DFT results

r2SCAN+rVV10 predicts that the (100) surface of TlAgTe (space group Pnma) (ending in Tl over Ag) has a surface energy σ of 0.39 J/m2.

DD-RSH-CAM predicts that interstitial O in SrAu2O4 (space group I41/a) (remark: further charges may be stable) has an ε(-1/0) − Ev of 4.18 eV and an Ec − ε(-1/0) of 0.04 eV.

r2SCAN+rVV10 with HSE06 band edges gives a native tellurium interstitial in BaCa5Te6 (space group C2/m) (in the growth limit that most favours this defect) a ΔEf(q = +2) with the Fermi energy at the VBM of 1.96 eV, a ΔEf(q = +1) with the Fermi energy at the VBM of 1.61 eV, a ΔEf(q = 0) with the Fermi energy at the VBM of 1.80 eV, a ΔEf(q = -1) with the Fermi energy at the VBM of 4.14 eV and a ΔEf(q = -2) with the Fermi energy at the VBM of 6.47 eV.

r2SCAN with HSE06 band edges predicts that nitrogen at the oxygen position in BiSnSbO6 (space group P312) has a PL FWHM (300 K, electron capture, initial charge 0) of 0.61 eV.

r2SCAN with HSE06 band edges gives the beryllium vacancy in ZnBe3Te4 (space group P-43m) a no. of unpaired e⁻ (charge 0) of 2, a no. of unpaired e⁻ (charge -1) of 1 and a no. of unpaired e⁻ (charge -2) of 0.00.

r2SCAN+rVV10 with HSE06 band edges gives tin at the arsenic position in Sr3As4 (space group Fdd2) (16b site (0.09, 0.5, 0.0), under growth conditions most favorable to the defect) a ΔEf(q = +1) with the Fermi energy at the VBM of 1.24 eV, a ΔEf(q = 0) with the Fermi energy at the VBM of 1.31 eV and a ΔEf(q = -1) with the Fermi energy at the VBM of 1.91 eV.

r2SCAN meta-GGA gives the (010) surface of Ni3Pd7 (space group C2/m) (ending in Ni3Pd7 over Ni3Pd7) a surface energy σ of 1.76 J/m2.

r2SCAN with HSE06 band edges predicts that cobalt at the scandium position in Y5ScN6 (space group C2/m) (in the growth limit that most favours this defect) (remark: further charges may be stable) has a ΔEf(q = +1) with the Fermi energy at the VBM of 2.48 eV, a ΔEf(q = 0) with the Fermi energy at the VBM of 2.81 eV, a ΔEf(q = -1) with the Fermi energy at the VBM of 3.44 eV and a ΔEf(q = -2) with the Fermi energy at the VBM of 4.61 eV.

r2SCAN with HSE06 band edges predicts that In vacancy in Y3InO6 (space group R-3) (site 3b at 0 0 0.5, in the growth that favours it most) has a ΔEf(q = +3) with the Fermi energy at the VBM of 4.58 eV, a ΔEf(q = +2) with the Fermi energy at the VBM of 4.82 eV, a ΔEf(q = +1) with the Fermi energy at the VBM of 5.65 eV, a ΔEf(q = 0) with the Fermi energy at the VBM of 6.59 eV, a ΔEf(q = -2) with the Fermi energy at the VBM of 9.12 eV and a ΔEf(q = -3) with the Fermi energy at the VBM of 11.06 eV.

r2SCAN meta-GGA gives the (001) face of La5Gd3O12 (space group P1) (top layer LaO2, then O and 2 La, from the bulk band edges) an electron affinity of 0.21 eV.

HSE06 hybrid DFT gives interstitial bromine (Br_i) diffusion in diamond-cubic Ge (charge state +1) an E_mig for 3D diffusion of 1.78 eV.

r2SCAN meta-GGA gives the (10-11) face of Ba7Zr(BO3)6 (space group R-3) (top layer BO, then O, from the bulk band edges) an ionization potential of 5.86 eV.

r2SCAN meta-GGA predicts that the (100) face of Y2CuGa2 (space group C2/m) (top layer Cu, then Y) has a direction-averaged surface stress (tensile positive) of 0.8 N/m.

r2SCAN meta-GGA predicts that the (101) face of Zr2Te (space group Pnma) (top layer Zr, then Zr, Zr, 2 Te and Zr) has a vertical relaxation of surface zirconium (negative towards the centre of the slab) of -0.03 Å.

r2SCAN meta-GGA predicts that the (010) face of Nb2Cr4Si5 (space group Ibam) (top layer Si, then CrSi and, on the other side, top layer CrSi, then Nb) has a surface energy γ̄ (mean of top and bottom surfaces) of 1.99 J/m2 and a mean tensile surface stress τ (in-plane average) of 2.6 N/m.

r2SCAN with HSE06 band edges gives a native selenium interstitial in defect chalcopyrite HgAl2Se4 (in the growth limit that most favours this defect) a ΔEf(q = +4) with the Fermi energy at the VBM of 0.15 eV, a ΔEf(q = +3) with the Fermi energy at the VBM of -0.21 eV, a ΔEf(q = +2) with the Fermi energy at the VBM of -0.25 eV, a ΔEf(q = +1) with the Fermi energy at the VBM of 0.78 eV, a ΔEf(q = 0) with the Fermi energy at the VBM of 1.91 eV and a ΔEf(q = -2) with the Fermi energy at the VBM of 6.99 eV.

r2SCAN+rVV10 gives Ag2Ga2Te3S (space group C2) a mean atomic volume of 27.6 Å³/atom.

r2SCAN with HSE06 band edges predicts that Mg on Ga's site in Zn3InGaO6 (space group R3m) (remark: further charges may be stable) has a zero-phonon energy for electron capture at a centre of charge 0 of 2.28 eV, a reorganization energy for electron capture by the q = 0 defect of 1.02 eV, an average phonon energy for electron capture in charge state 0 of 43 meV, a Huang–Rhys factor (lower bound) for electron capture in the 0 charge state of 23.6, a classical electron capture barrier for charge state 0 of 0.39 eV and an emission maximum assuming radiative electron capture by a center of charge 0 of 1.26 eV.

r2SCAN meta-GGA gives BaSb2O6 (space group P-31m) a ΔHf of -2.08 eV/atom.

r2SCAN meta-GGA gives a complex of substitutional nitrogen and an interstitial nitrogen atom in diamond cubic Si (space group Fd-3m) a binding energy Eb (positive means attraction) for (N_Si–N_i)^{0} from N_Si^{0} + N_i^{0} of 2.19 eV.

r2SCAN meta-GGA predicts that dilute boron at the sulfur position in Ta3S2 (space group Aem2) has a ΔH_soln (at solute saturation) of 3.72 eV and a solute misfit volume of -3.0 Å³ per solute atom.

r2SCAN meta-GGA predicts that a random solid solution of Ga0.938Fe0.062As (space group F-43m) has an average gallium–arsenic nearest-neighbour (NN) separation of 2.45 Å and an average iron–arsenic nearest-neighbour (NN) separation of 2.42 Å.

r2SCAN meta-GGA gives the (100) face of tetragonal zircon BiVO4 (top layer O, then BiVO2) a direction-averaged surface stress (tensile positive) of 0.3 N/m.

HSE06 hybrid DFT predicts that the (101) face of SrSnS3 (space group Pnma) (top layer S, then Sr, from the bulk band edges) has an electron affinity of 4.59 eV.